Computed values

the Si vacancy on Si-terminated C40 NbSi2(10-10), top atoms shifted to the lowest form found in the cut's own cell; PBEsol + transition-state theory with r2SCAN vibrations (remark: the same calculation in r2SCAN missed its lab check on pure metals' adatoms); log10 of the defect diffusion coefficient along [010] in cm²/s at 300 °C: -10.7; base-10 logarithm of the surface mass-transport coefficient δD in cm³ s⁻¹ in the [010] direction at 100 °C, stoichiometric material: -26.5; base-10 logarithm of the surface mass-transport coefficient δD in cm³ s⁻¹ in the [010] direction at 300 °C, stoichiometric material: -20.7; base-10 logarithm of the surface mass-transport coefficient δD in cm³ s⁻¹ in the [010] direction at 400 °C, stoichiometric material: -19.1
TiSi<sub>2</sub> [Fddd, #70], Ti self-interstitial, a shortest, b intermediate, c longest; r2SCAN + transition-state theory with r2SCAN vibrations (remark: this method missed its lab check on diffusion in compounds); log10 D<sub>d</sub> ∥ b (defect diffusivity in cm²/s, T = 300 °C): -10.4